First-principles data

When Ag5Sn (R32, no. 155) is calculated with HSE06 hybrid DFT, the E_f is 0.0 eV atom⁻¹.

When NaPt2Te3 (R-3m) is calculated with HSE06 hybrid DFT, the E_f is -0.7 eV atom⁻¹.

When ZrInAl2 (P4/mmm, no. 123) is calculated with GGA-PBEsol, the E_f is -0.4 eV atom⁻¹.

We ran AM05 on YAgSi (P-6m2, no. 187) and found that its E_f is -0.6 eV atom⁻¹.

When TiZnIn2 (P4/mmm, no. 123) is calculated with mBEEF (remark: doubtful: it includes the strain energy of another functional's geometry), the E_f is -0.2 eV atom⁻¹.

We ran r2SCAN meta-GGA on InAsO4 (indium arsenate) (I-4, no. 82) and found that its E_f is -1.5 eV atom⁻¹. In the lab, InAsO4 (phase not stated) shows a formation enthalpy of -233.8 kcal/mol (298 K).

We ran vdW-DF3-opt1 on V5S4 (I4/m) and found that its E_f is -1.1 eV atom⁻¹.

We ran MACE-MPA-0 (machine-learned potential) on orthorhombic cesium lead bromide (Pnma, no. 62) and found that its E_f is -1.5 eV atom⁻¹.